Computed values

We ran HSE03 on Al$_3$Ni$_2$Ti [P-3m1] and found that its theoretical E$_{gap}$ is 0.00 eV.
When Mg2PbSnS4 [Pmm2] is calculated with DFT-LDA, the theoretical E$_{gap}$ is 0.56 eV.
We ran AM05 on ZnAuLaAs$_2$ [P3m1] and found that its theoretical E$_{gap}$ is 0.00 eV.
We ran PBE0-1/3 on V$_2$MgO$_6$ [C2/m] (-3.6% uniaxial strain along [100], other dimensions held) (remark: doubtful: a label or description may not fit the structure that was computed) and found that its theoretical E$_{gap}$ is 5.85 eV.
When CuBa$_2$ [Amm2] is calculated with HISS, the theoretical E$_{gap}$ is 0.00 eV.
We ran WC on LiKSeO$_4$ [F-43m] and found that its theoretical E$_{gap}$ is 3.92 eV.
When ordered Ga$_{0.75}$Al$_{0.25}$P$_{0.5}$Sb$_{0.5}$ [R3m] (-1.2% uniaxial strain along [11-20]) is calculated with r²SCAN, the theoretical E$_{gap}$ is 0.00 eV.
When ZnRuCa$_2$O$_6$ [I4/m] (on the lattice of Sr2RuZnO6) is calculated with HSE (remark: doubtful), the theoretical E$_{gap}$ is 0.81 eV.
We ran r²SCAN on TiMoSe$_4$ [P-6m2] and found that its theoretical E$_{gap}$ is 0.00 eV.
When CsPSSe$_2$ [Immm] (+1.6% uniaxial strain along [100]) is calculated with HSE, the theoretical E$_{gap}$ is 2.45 eV.
When PbHfGe$_2$O$_8$ [C2/m] is calculated with SOGGA11-X, the theoretical E$_{gap}$ is 4.78 eV.
We ran LAK on CsScO2 [P4/nmm] (on the lattice of RbScO2) and found that its theoretical E$_{gap}$ is 3.94 eV.
When ZnCa$_2$O$_3$ [P-3m1] is calculated with GGA-PBEsol, the theoretical E$_{gap}$ is 3.13 eV.
When CdRu$_3$SiGe [I4/mmm] (on the lattice of Ru3ZnSiGe) is calculated with rev-vdW-DF2, the theoretical E$_{gap}$ is 0.00 eV.
We ran HSE12 on PbHf$_3$O$_8$ [Immm] (-1% biaxial strain in the (001) plane) and found that its theoretical E$_{gap}$ is 3.62 eV.
When ordered Sn$_{0.5}$Ge$_{0.5}$As [Cm] is calculated with MS1, the theoretical E$_{gap}$ is 0.39 eV.